DFT results

At the r²SCAN level, a-ZrO$_{2}$ covered by Sb$_{3}$Pt (remark: a learned potential made the glass; this method failed a lab check: effective work function on HfO₂) shows an effective gate work function φ$_{m}$,eff of 4.68 eV. According to r²SCAN, Sn3Ba on amorphous HfO2 (remark: a learned potential made the glass; this method failed a lab check: effective work function on HfO₂) has an effective gate work function φ$_{m}$,eff of 3.44 eV. At the r²SCAN level, a-Al$_{2}$O$_{3}$ covered by MoY (remark: a learned potential made the glass; this method failed a lab check: effective work function on HfO₂) shows an effective gate work function φ$_{m}$,eff of 3.45 eV. According to r²SCAN, a-HfO$_{2}$ covered by Re (remark: a learned potential made the glass; this method failed a lab check: effective work function on HfO₂) has an effective gate work function φ$_{m}$,eff of 4.15 eV. According to r²SCAN, a-Al$_{2}$O$_{3}$ covered by Al$_{3}$Lu (remark: a learned potential made the glass; this method failed a lab check: effective work function on HfO₂) has an effective gate work function φ$_{m}$,eff of 3.59 eV. According to r²SCAN, a-SiO$_{2}$ covered by W (remark: a learned potential made the glass) has an effective gate work function φ$_{m}$,eff of 4.24 eV, a workfunction of the detached gate metal of 4.34 eV and an unrelaxed work of separation of 1.81 J/m². At the r²SCAN level, a-Al$_{2}$O$_{3}$ covered by Ba$_{3}$Hf (remark: a learned potential made the glass; this method failed a lab check: effective work function on HfO₂) shows an effective gate work function φ$_{m}$,eff of 3.28 eV. According to r²SCAN, a-HfO$_{2}$ covered by NiRu (remark: a learned potential made the glass; this method failed a lab check: effective work function on HfO₂) has an effective gate work function φ$_{m}$,eff of 4.38 eV. According to r²SCAN, a-ZrO$_{2}$ covered by CdW (remark: a learned potential made the glass; this method failed a lab check: effective work function on HfO₂) has an effective gate work function φ$_{m}$,eff of 3.96 eV. According to r²SCAN, a-ZrO$_{2}$ covered by Fe (remark: a learned potential made the glass; this method failed a lab check: effective work function on HfO₂) has an effective gate work function φ$_{m}$,eff of 4.28 eV. According to r²SCAN, a-Al$_{2}$O$_{3}$ covered by Au$_{3}$W (remark: a learned potential made the glass; this method failed a lab check: effective work function on HfO₂) has an effective gate work function φ$_{m}$,eff of 4.83 eV. According to r²SCAN, a-Al$_{2}$O$_{3}$ covered by Fe$_{3}$Bi (remark: a learned potential made the glass; this method failed a lab check: effective work function on HfO₂) has an effective gate work function φ$_{m}$,eff of 4.42 eV. At the r²SCAN level, a-ZrO$_{2}$ covered by GaTa (remark: a learned potential made the glass; this method failed a lab check: effective work function on HfO₂) shows an effective gate work function φ$_{m}$,eff of 4.05 eV. According to r²SCAN, SbTi on amorphous HfO2 (remark: a learned potential made the glass; this method failed a lab check: effective work function on HfO₂) has an effective gate work function φ$_{m}$,eff of 3.88 eV. According to r²SCAN, a-SiO$_{2}$ covered by Au$_{3}$Nb (remark: a learned potential made the glass) has an effective gate work function φ$_{m}$,eff of 4.48 eV, a workfunction of the detached gate metal of 4.78 eV and an unrelaxed work of separation of 0.127 J/m². At the r²SCAN level, a-Al$_{2}$O$_{3}$ covered by Ti$_{3}$Ta (remark: a learned potential made the glass; this method failed a lab check: effective work function on HfO₂) shows an effective gate work function φ$_{m}$,eff of 3.72 eV.